MS0 predicts that Mg3HgTe2Se2 (space group Cmm2) has an alloy formation enthalpy from the P-43m parent compounds HgMg3Se4 and HgMg3Te4 of 15.19 meV/atom.